Calculated properties

We ran PBE+D3(BJ) on N substituting for S (site 2 of 2) in TaS2 in R-3m (1 in 16) and found that its lattice parameter a is 3.320 Å, its lattice parameter c is 35.23 Å, its ⟨d⟩ from the doped site to its 3 NNs is 2.020 Å and its ΔV/V (per-atom volumes) is -0.403 %.